DFT results

According to r²SCAN, iron oxyfluoride (FeOF) [#31] has a computed direct band gap of 1.92 eV.